DFT results

## a-SiO2 (4.1 OH/nm²), reaction O-H* + Ru(EtCp)2 → O-Ru(EtCp)* + EtCpH (Ru(EtCp)2 = bis(ethylcyclopentadienyl)ruthenium) at a full inhibitor layer of (diethylamino)trimethylsilane (bound by SiMe3(NEt2) + H* → SiC3H9* + C4H11N; 2.8 per nm²), cell footprint 1.45 nm², gas pressure set to 10 Pa
transition-state theory on r2SCAN+rVV10 results
remark: not checked against measurements; from a constrained structure, not a true saddle; one patch of a glass that a learned potential made; the final products' energy is unknown; the slab has a lower form; with estimated vibrations
log10 of the net rate per site in s⁻¹ at 150 °C, for this reaction in the absence of competing ones: -62.9
log10 of the net rate per site in s⁻¹ at 250 °C, for this reaction in the absence of competing ones: -51.5
log10 of the net rate per site in s⁻¹ at 350 °C, for this reaction in the absence of competing ones: -43.8

## bare cobalt(0001), reaction Mo(C6H6)2 → Mo(C6H6)* + C6H6*, cell footprint 0.84 nm², gas pressure set to 10 Pa
transition-state theory on r2SCAN+rVV10 results
remark: this method missed its lab check on sticking probabilities; a higher saddle may lie on the way; a structure isn't fully relaxed; crowded by its periodic images; the adsorbed molecule has a nearly broken bond; the saddle covers only part of the step; with estimated vibrations
log10 of the net rate per site in s⁻¹ at 150 °C, for this reaction in the absence of competing ones: 3.6
log10 of the net rate per site in s⁻¹ at 250 °C, for this reaction in the absence of competing ones: 4.1
log10 of the net rate per site in s⁻¹ at 350 °C, for this reaction in the absence of competing ones: 4.1
log10 of the net rate per site in s⁻¹ at 450 °C, for this reaction in the absence of competing ones: 4.0